| crystal | space group | method | result |
|---|---|---|---|
| Ta7NbC4 | Pm | DFT-r2SCAN | mean interatomic distance between niobium and its 3 nearest neighbouring atoms 2.187 Å; mean interatomic distance between tantalum and its 3 nearest neighbouring atoms 2.187 Å |
| Nb2V2S5Te3 | Pm | r2SCAN+D3(BJ) | mean interatomic distance between niobium and its 3 nearest neighbouring atoms 2.438 Å |